Calculated properties

| formula | case | method | remark | result |
|---|---|---|---|---|
| SiO2 (amorphous, 4.1 surface OH per nm²) | C atom (in C7H18NSi, which has no bond to the surface; bonded to 2 H and 2 C; one of 2 alike) of reacted trimethyl(pyrrolidino)silane (turned into C7H18NSi (with H from the slab, with no bond to the surface)), surface concentration Γ = 0.69 nm⁻² | HSE06 ΔSCF on r2SCAN+rVV10 geometries | not checked against measurements; one small patch, and a learned potential made the glass; the surface is metastable, as it has a lower form; other products may be lower | core-level C 1s binding-energy shift (relative to C bonded to 2 H and 2 C in gaseous SiMe3(NC4H8)) 0.21 eV |
| process MoF3Cl2(g) + e⁻ → MoF3Cl(g) + Cl⁺(g) + 2e⁻ | - | CCSD(T)//ωB97X-D3(BJ) | not checked against measurements; some of this molecule's thresholds have a large triples correction | thermochemical threshold at 0 K 15.34 eV |
| sphalerite zinc telluride | Li-on-Zn substitution (Li_{Zn}) | HSE | - | nearest-neighbour Li–Te distance, charge state -1 2.61 angstrom; Li off-site displacement, q = -1 0.07 angstrom |
| the reaction Al(CH3)Br* → Al(CH3)* + Br* on Al/Sc-terminated Al3Sc(111) | - | RPBE//rev-vdW-DF2 | this method puts whole depositions too far uphill | reaction energy at infinite separation of the adsorbed species -0.01 eV |
| adsorbate-free Si-terminated Ge(001) surface with 2×1 periodicity | reaction PH3(g) → PH2* + H* (dissociative adsorption) at the two atoms of one dimer (bare Si and bare Si), 2.56 nm² surface cell | rev-vdW-DF2//r2SCAN+rVV10 | not checked against measurements | precursor-state adsorption energy before reaction (negative = bound) -1.07 eV; reaction energy relative to the separated reactants -2.08 eV |
| gaseous SF3Br | name: bromotrifluorosulfur | ωB97X-D3(BJ) | - | Hirshfeld charge q(S) 0.43 e; lowest net atomic charge on F from Hirshfeld population analysis -0.19 e; most positive fluorine Hirshfeld atomic charge -0.07 e; Hirshfeld charge q(Br) 0.03 e |
| amorphous Ga-Zn mixed oxide with a molar Ga-to-Zn ratio of 5:1 | Ga atom (bonded to 4 O at 1.78 to 1.93 Å), defect-free quenched configuration #1 | r²SCAN | such values missed their lab check; a learned potential made the glass | C_Q (e²qQ/h) of ⁷¹Ga 25.9 MHz; EFG asymmetry parameter η 0.73 |
| the aqueous cleavage of the In-O bond of In(OH)2(H2O)-OZn(OH)(H2O)2 (a cluster model of an oxide of In, Ga, Zn or Sn, such as IGZO or ITO) by oxalic acid | 3 further explicit waters, etchant at 1 mol/L, a path on which the metal first binds the new group | PBE0-D3(BJ)/SMD//B3LYP-D4 | this method missed its lab check; the change with temperature is unreliable; the metal has fewer neighbors than in many solids, so may react far more easily than its film; the metal may hold too few waters; ωB97M-V's barriers on metals are below measured ones; forms with a further bridge, which can be much lower, were left out | base-10 logarithm of the per-bond Eyring rate in s⁻¹ at 80 °C and an etchant concentration of 1 mol L⁻¹ 7.5 |
| fluorinated α-Al2O3(0001) with 15.3 F/nm² | ligand transfer F* + BCl3 → Cl* + BFCl2, which hands Cl to a top Al atom (originally bonded to 3 O and 3 F; already with 1 Cl in place of as many F), 1.37 nm² surface cell | ωB97M-V//r2SCAN+rVV10 | not checked against measurements; a surface atom is also pulled from its site; the product has a lower form | energy of reaction between the separated reactants and the separated products 2.00 eV; ΔE_des of the gaseous product 0.27 eV |
| Si DB with three O nearest neighbours near the Si(001)/SiO2 interface (model #2) | 2.6 Å into the amorphous SiO2 from interface 1, total charge 0, reaction: Si• + HF → Si-F + H | HSE06 + transition-state theory with a kT/h prefactor | one path at one site in one model; the released atom ends up bonded, not free; may include a change elsewhere in the stack; the reactants have a lower arrangement; not checked against measurements | lg(k_f/s⁻¹), ZPE-corrected, at 125 °C 8.9; lg(k_f/s⁻¹), ZPE-corrected, at 400 °C 10.8 |
| tetragonal germanium dioxide | H interstitial (H_{i}), charge +1, atom: Ge with 6 O at 1.83 to 2.01 Å, 2.4 Å from the defect | r2SCAN ΔSCF | such values missed their lab check | Ge 2p BE shift vs. pristine crystal 0.58 eV; initial-state Ge 2p binding-energy shift with respect to the pristine crystal 0.59 eV; core-hole screening component of the germanium 2p XPS chemical shift vs. the defect-free crystal -0.01 eV |
| gas-phase reaction Si(NMe2)3(OtBu) → Si(NMe2)3 + OtBu | - | PBE0-D3(BJ) | not checked against measurements | bond strength as the dissociation enthalpy at T = 298 K 480.3 kJ/mol; reaction entropy at 298 K and 1 bar 220 J/(mol K) |
| wurtzite Al0.75Sc0.25N alloyed with Hf at 8.33% of the metal sites and C at 8.33% of the non-metal sites | zero pressure, one Al32Sc12Hf4C4N44 SQS | DFT-LDA | the same calculation in r2SCAN+rVV10 missed its lab check | basal-plane high-frequency permittivity ε_∞,11, 3 ∥ c 5.73; ε∞ (E ∥ c) 6.31 |
| the second transition state in the aqueous cleavage of the Si-O bond of Si(OH)3-OB(OH)3⁻ (a cluster model of borosilicate glass) by OH⁻ | 3 further explicit waters, etchant at 1 mol/L, associative path; at this point: Si-O breaks and H transfer | B3LYP-D4/C-PCM | continuum solvation is poor at so high a charge | r(Si–O_leaving) 1.904 angstrom; imaginary frequency magnitude 651 cm-1 |
| the gas-phase reaction Si(NCO)(NMe2)3 → Si(NMe2)3 + NCO | - | r2SCAN-D4//PBE0-D3(BJ) | not checked against measurements | bond strength as the dissociation enthalpy at T = 298 K 503.9 kJ/mol |
| AuCu3-type lanthanum tristannide | DFT-r2SCAN optimised crystal structure | r2SCAN + Boltzmann transport with a constant mean free path | this method missed its lab check | Hall carrier density at 295 K from the absolute value of the average Hall coefficient 6.57 ×10²² cm⁻³; 295 K Hall mobility per nm of MFP 0.995 cm2/V·s |